First-principles data

Crystal; Space group; Case; Theory; Remark; Formation enthalpy [eV]
monoclinic ordered In0.375Al0.625N; Cm, No. 8; neutral In vacancy (site 3 of 3), 48-atom cell, from the pure elements; optPBE-vdW; doubtful: it includes the strain energy of another functional's geometry; 5.29
trigonal Cd3MgSe6Zn2; P3m1, No. 156; neutral Se vacancy (site 3 of 6), 48-atom cell, from the pure elements; r²SCAN; -; 2.99
PtNi2Sn4; R-3m; neutral Sn vacancy (10-fold site), 28-atom cell, from the pure elements; PET-MAD-S 1.6 (machine-learned potential); -; 1.35
Ba3Sn2BiO9; P-3m1; neutral Bi-on-Sn antisite, 30-atom cell, from the pure elements; HSE06; doubtful: it includes the strain energy of another functional's geometry; 2.47